DD-PBE0 on HSE06 geometries run on ordered Hf0.5Zr0.5O2 (Pc, No. 7), pair made of an aluminum substitutional on zirconium and an oxygen vacancy defect, polar orthorhombic phase, Hf and Zr in alternate (001) planes, charge 0, spin 1/2, on the O site with 2 Hf and 2 Zr at a mean 2.19 Å, about C1 symmetry, nucleus: Hf with 6 O at 2.03 to 2.23 Å, 3.52 Å from the atom with the most spin finished: spin density integrated over the atom's Voronoi cell = 0.185 electrons
binary-encounter-Bethe (BEB) theory on G0W0 levels//ωB97X-D3(BJ) run on gaseous BH(NMe2), name: (dimethylamido)hydridoboron (remark: this method missed its lab check) finished: peak electron-impact total ionization cross section (TICS) = 10.7 Å²
rev-vdW-DF2//r2SCAN+rVV10 run on F-substituted a-Al2O3 (initially bare, 5.4 O nm⁻² replaced, 2 F for each), 1.11 nm² surface cell (remark: a rebuilt layer, which a real surface needn't reach; one patch of a glass that a learned potential made; the slab may be too thin) finished: vacuum-level shift ΔE_vac from the unmodified surface, with the slab-interior potential as reference = 1.63 eV
HSE06 on r2SCAN geometries run on Zn2SnO4 (P4122), with 3.12% of O replaced by F (1.5 × 10^21 cm^-3), periodic dopant array (neutral), site among 3 Zn and 1 Sn, lattice not relaxed for doping (undoped r2SCAN), site symmetry 1, without SOC (remark: not checked against measurements; another form is close in energy, and other methods may prefer it) finished: Fermi velocity relative to that of the undoped band, corrected for supercell zone folding = 1.01, unfolded spectral weight at the Fermi level = 98 %, F character of the band at the Fermi surface = 1.2 %, contribution of the replaced host atom to the band at the Fermi surface before doping = 1.6 %
RPBE on r2SCAN geometries run on initially clean Si(100)-p(2×2) buckled-dimer surface with Cl at a coverage of 10.2 × 10¹⁴ cm⁻², one impact of a neutral 50 eV Ar atom, normal incidence, aimed at a point 0.1 Å from the middle of the widest gap between the top atoms, trajectory passing 0.29 Å from Cl 1.1 Å below the top and 0.60 Å from Si 3.0 Å below the top, slab at 0 K (remark: not checked against measurements; the slab is thin for this impact; not converged with the k-mesh; one trajectory, not a mean) finished: E(relaxed slab) + E(departed species at rest) − E(initial slab) − E(free projectile) = 10.64 eV
HSE run on nitrided SiO2 on the polar faces of 4H-SiC, Si atom (bonded to 2 O at 1.64 Å, 1 C at 1.86 Å and 1 Si at 2.53 Å; 1.5 Å from the defect's centre; 1.0 Å into the amorphous SiO2 from the interface at the C face (000-1) of 4H-SiC) at an O vacancy (charge 0; 1.5 Å into the amorphous SiO2 from the interface at the C face (000-1) of 4H-SiC) in a stack (remark: one small model of the interface) finished: ground-state IAO charge of Si = 1.20 e
PBEsol ΔSCF on r2SCAN+rVV10 geometries run on aminated m-HfO2(001) surface with bridging NH2 and bridging OH coverages of 3.8 and 3.8 nm⁻², respectively, C atom (in C4F5; bonded to 2 F and C; C-F 1.32 to 1.33 Å, C-C 1.34 Å) of reacted hexafluorobutadiene (split into C4F5 (on O) and F (on Hf)), θ = 0.95 nm⁻² (remark: not checked against measurements; the surface is metastable, as it has a lower form; other products may be lower) finished: C 1s binding energy minus that of C bonded to 2 F and C in gaseous C4F6 = -2.85 eV
HSE run on amorphous gallium-tin-zinc oxide with a cation ratio of Ga:Sn:Zn = 1:2:4 (remark: a learned potential made the glass; not checked against measurements) finished: relative contribution of Ga orbitals to the top valence state = 1 %, relative contribution of Sn orbitals to the top valence state = 1 %, relative contribution of Zn orbitals to the top valence state = 16 %, relative contribution of O orbitals to the top valence state = 83 %
r2SCAN+rVV10 run on perovskite-phase NaTaO3, (001)-oriented film under +2% biaxial strain, space group P1 (remark: not checked against measurements) finished: average Na bond length = 2.599 Å, minimum bond length around Na = 2.379 Å, effective number of neighbours coordinating sodium = 8.5, maximum displacement d_max of Na from its ideal site = 0.18 Å, average Ta bond length = 1.986 Å, minimum bond length around Ta = 1.939 Å
r2SCAN ΔSCF on r2SCAN+rVV10 geometries run on bare cubic TaN(100), distorted, C atom (bonded to 3 H and C) of intact adsorbed Pt(MeCp)Me3, coverage 0.65 per nm² (remark: not checked against measurements; the thin slab distorts; the surface is metastable, as it has a lower form; partly dissociated, with a bond stretched by over 18%; the slab is probably too thin, so it may be 0.4 eV off; the hole is probably overscreened in this small cell) finished: core-level C 1s binding-energy shift (relative to C bonded to 3 H and C in gaseous Pt(MeCp)Me3, after adding the adsorbate-free surface's work function) = -1.71 eV, final-state (screening) part of the C 1s shift (relative to C bonded to 3 H and C in gaseous Pt(MeCp)Me3, after adding the adsorbate-free surface's work function) = -1.42 eV
binary-encounter-Bethe (BEB) theory on G0W0 levels//ωB97X-D3(BJ) run on gaseous Ir(Me-amd)(cod), name: (1,5-cyclooctadiene)(N,N'-dimethylacetamidinato)iridium (remark: not checked against measurements) finished: peak electron-impact total ionization cross section (TICS) = 48.1 Å², electron energy at which the ionization cross section peaks = 70 eV
rev-vdW-DF2 run on CHOH on Mo(110) with 4.5 preadsorbed N(CH3)2 per nm², surface cell area 1.12 nm² finished: nearest-neighbour C_ads–Mo_surf distance = 2.18 Å, nearest-neighbour H_ads–Mo_surf distance = 1.93 Å, intramolecular C–H bond length of the adsorbed species = 1.17 Å, intramolecular C–O bond length of the adsorbed species = 1.42 Å, intramolecular O–H bond length of the adsorbed species = 0.98 Å
TASK run on α-molybdenum monoboride (remark: not checked against measurements) finished: SF, summed over both spins = 29.3 Å⁻², average Fermi velocity = 6.90 ×10⁵ m/s, DOS at EF = 0.288 states/(eV atom)
r²SCAN run on the Σ35 (513)[11-2] symmetric tilt grain boundary in fcc Cu, pulled along its normal at 0 K with the lateral lattice held, 40-site bicrystal 4.4 Å across at its narrowest with boundaries 12 Å apart, 450 eV cutoff, strain counted from the clean bicrystal's length, tension positive finished: normal stress at 0% elongation = -0.2 GPa, normal stress at 3% elongation = 5.1 GPa, normal stress at 6% elongation = 9.4 GPa, normal stress at 9% elongation = 12.6 GPa, normal stress at 12% elongation = 14.8 GPa, normal stress at 15% elongation = 16.3 GPa
r2SCAN + T-matrix and Boltzmann transport run on rutile stannic oxide, interstitial iron, q = +2, 4 unpaired e⁻, directional avg., excl. free-carrier scattering (remark: this method missed its lab check on dopants that give free carriers; the defect's scattering is probably a little low; leaves out scattering by the defect's spin or reorientation) finished: phonon thermal conductivity at 300 K and a defect density of 1 × 10¹⁷ cm⁻³ = 47.1 W/m-K, 300 K lattice thermal conductivity at a defect density of 1E18 cm-3 = 46.8 W/m-K, κL at 300 K with 1 × 10¹⁹ defects/cm³ = 44.0 W/m-K, lattice thermal conductivity κL (300 K, 1e20 defects/cm³) = 31.0 W/m-K, κph (T = 300 K, n_def = 1 × 10²¹ cm⁻³) = 13.8 W/m-K
PBEsol+SOC + Landauer transport run on Ti at the symmetric Σ9 (114)[1-10] tilt GB in W (bcc), substitutional at W site, 1.17 solute atoms/nm² (remark: the same calculation in r2SCAN missed its lab check on pure metals' clean boundaries; may not be converged) finished: increase in resistance-area product over the clean boundary = -0.040 fΩ m², specific resistance = 1.55 fΩ m², mean reflection coefficient for electrons = 55.6 %, ballistic Landauer conductance per unit area = 0.3583 ×10¹⁵ S/m²
HSE06 on r2SCAN+rVV10 geometries run on tetragonal (P42/nmc) ZrO2 with Al on 6.25% of the cation sites and compensating vacancies on 1.56% of the O sites, with the dopants filling adjacent cation planes in turn, normal to the polar phase's b axis, stress-free, Zr30Al2O63 cell (remark: not checked against measurements) finished: computed band gap (counting any defect levels) = 5.60 eV
PBE0-D3(BJ)/SMD//B3LYP-D4 run on joint HF–HCl attack on the Si-O bond of Si(OH)2F-OH in water, 1 M pre-complexed etchant, +3 explicit H2O, associative route (remark: this method missed its lab check; the change with temperature is unreliable) finished: common logarithm of the transition-state theory (TST) rate per bond per second with 1 molar pre-associated etchant at 80 °C = 4.4
PBEsol (partly with r2SCAN force constants) + T-matrix and Boltzmann transport run on beta-Si3N4 (P63/m), As on N's site, 6h N site, charge -2, As relaxed off the site, no free-carrier scattering, 1e20 defects/cm³ (remark: the same calculation in r2SCAN missed its lab check on dopants that give free carriers; the defect's scattering is probably a little low; this method makes the pure crystal's conductivity far too high) finished: average rate of phonon scattering by defects at 2 THz = 3.3 ns⁻¹, average rate of phonon scattering by defects at 3 THz = 140 ns⁻¹, average rate of phonon scattering by defects at 4 THz = 120 ns⁻¹, average rate of phonon scattering by defects at 6 THz = 200 ns⁻¹, average rate of phonon scattering by defects at 8 THz = 230 ns⁻¹, average rate of phonon scattering by defects at 12 THz = 220 ns⁻¹
r²SCAN run on amorphous 10:1:1 indium-gallium-zinc oxide, 60 In atoms, defect-free, melt-quenched sample 7 (remark: not checked against measurements; a learned potential made the glass) finished: initial-state ΔBE(In 1s), avg. of the 31 atoms bonded to 5 O vs. avg. of all In = 0.09 eV, initial-state ΔBE(In 1s), avg. of the 29 atoms bonded to 6 O vs. avg. of all In = -0.09 eV
r2SCAN ΔSCF run on low-density amorphous InGaZnO4 (5.24 g/cm³), In atom (with a share of the trapped electrons; neighbours O at 2.11, 2.21, 2.27 and 2.59 Å; H at 2.08 Å; nearest metal In at 2.84 Å; 1.55 Å from the defect) at an O vacancy holding one H (charge -1; as H on metal; the missing O was bonded to 2 In and 1 Zn; nearest metals In at 1.5 Å, In at 1.8 Å, Zn at 2.1 Å, Ga at 3.3 Å and Zn at 3.5 Å) (remark: not checked against measurements; a learned potential made the glass; it may ionize in a larger cell; metals trap two of the electrons, and in HSE06 such forms are almost never as stable as charge +1; without the cell's charged background, about 0.2 eV higher per unit of positive charge) finished: In 3d core-level binding energy shift relative to the In average in the defect-free film = -0.24 eV
optB88-vdW//rev-vdW-DF2 run on reaction H2O* + O* → 2 OH* on Ir(111) precovered with 9.7 O per nm², surface cell area 1.03 nm² (remark: not checked against measurements; the layer rearranges into a higher form than its reference, and a lower one may exist; the search may have missed a lower arrangement of the layer) finished: reaction energy E_rxn, non-interacting separate adsorbates = 0.08 eV
HSE run on zinc-blende indium(III) antimonide (F-43m, No. 216), palladium substitutional on indium (remark: a further charge may be stable; this method missed its lab check) finished: stable dopant charge state q (the only one) = 0.00 e
harmonic transition-state theory on optB88-vdW//rev-vdW-DF2 run on the reaction SiHCl3* → SiCl3* + H* on Si-terminated MnP-type RhSi(011) (axes b < a < c) precovered with 3.8 PF3 per nm², 1.58 nm² cell (remark: the same calculation in rev-vdW-DF2 missed its lab check on clean surfaces' barriers; may be too fast, as any rise to the separated fragments isn't counted) finished: lg(k_fwd/s⁻¹) at 200 °C = 7.4, lg(k_fwd/s⁻¹) at 300 °C = 8.1, lg(k_fwd/s⁻¹) at 400 °C = 8.6, log10 γ (reaction probability per gas-phase collision with the surface, no blocking by the layer, 300 °C) = -3.3
r²SCAN run on gallium(III) phosphide (F-43m, No. 216), P-site O at the P core of the 90° Lomer dislocation, Burgers vector 1/2⟨110⟩, line along ⟨110⟩, glide plane (001), core structure: 5/7 ring, one defect per 15.4 Å of line (remark: the crystal between the cell's cores is strongly sheared) finished: distance between O and its closest neighboring atom at the core, charge -1 = 1.93 Å, Löwdin charge on O at the dislocation core in charge state -1 = -0.68 e, distance from the dislocation core center to the most stable site, q = -1 = 2.3 Å, excess Voronoi volume of its most stable site in the clean dislocation core, for charge state -1 = 0.9 %
r2SCAN+rVV10 run on antipolar orthorhombic Pbca Hf0.75Zr0.25O2 with a lanthanum cation fraction of 6.25% and a compensating oxygen-vacancy concentration of 1.56% of O sites, σ = 0, single SQS configuration, Hf23Zr7La2O63 finished: mean qB(La) = 2.14 e, mean qB(Hf) = 2.73 e, mean qB(Zr) = 2.68 e, mean qB(O) = -1.36 e
PBEsol on HSE06 geometries run on α-gallium(III) nitride, pair made of a boron substitutional on gallium and interstitial fluorine, Q = 0, S = 1/2, point group ~Cs finished: total boron spin population = 0.01 electrons, total fluorine spin population = 0.07 electrons, total gallium spin population = 0.02 electrons, total nitrogen spin population = 0.89 electrons
B3LYP-D4/C-PCM with no outer waters run on [Ba(C2H6O7P2)(H2O)7] (solvent: water), tricapped trigonal prismatic, singlet, ligand bound by 2 phosphoryl O, protonated at alcohol O and phosphoryl O ×2; ligand, in any protonation state: 1-hydroxyethane-1,1-diphosphonate finished: maximum harmonic frequency ω_max = 3849 cm⁻¹
HSE run on m-zirconium dioxide, pair made of a fluorine substitutional on oxygen and a nitrogen substitutional on oxygen, charge +1, spin 1/2, on the O site with 3 Zr at a mean 2.09 Å and the O site with 3 Zr at a mean 2.09 Å, about C1 symmetry, nucleus: Zr with 5 O at 2.05 to 2.22 Å, 1 N at 2.13 Å and 1 F at 2.35 Å, 2.13 Å from the atom with the most spin (remark: this charge is never the stable one; the isotropic part lacks core polarization) finished: b(⁹¹Zr) (axial hf coupling, A∥ = a + 2b) = -0.80 MHz
rev-vdW-DF2 on r2SCAN+rVV10 geometries run on porous organosilicate glass (SiCOH) with two methyl groups to three Si (modelled as Si27C18O45H54), reaction Si-CH3 + H2S → Si-SH + CH4 of one molecule with one Si-CH3 bond, at one 1.84 Å bond picked for a low transition state, with the attacked Si bonded to 3 O and 1 C, and the leaving C to 3 H and 1 Si at angles of 111°, 111° and 112° to the bond (remark: the same calculation in r2SCAN+rVV10 missed its lab check on reaction energies; the glass is a bond-switching model) finished: energy of reaction (referenced to the free gas and pristine glass, with the byproduct desorbed to the gas phase, negative when favorable) = -0.61 eV
r²SCAN run on Re (P63/mmc), Rh migration by the vacancy mechanism, on Re's site, paired with a vacancy of Re finished: Bader charge on Rh at the saddle point = -0.37 e, μ(Rh) at the transition state = 0 μB, saddle-point relaxation volume = -3.1 Å³, d_min(Rh-Re) at the TS = 2.55 Å
DD-r2SCAN + one-dimensional multiphonon theory with HSE06 coupling run on 4H-silicon carbide, pair made of a titanium substitutional on silicon and a silicon vacancy defect, at the h site of Si and the k site of Si, spin moment 2 μB in charge state -2 and 1 μB in charge state -3 (remark: from an extrapolated curve; such values missed their lab check badly, and real capture can be far faster) finished: electron trapping cross-section at 300 K, direct multiphonon mechanism, trap charge -2 before capture = 3.8e-20 cm²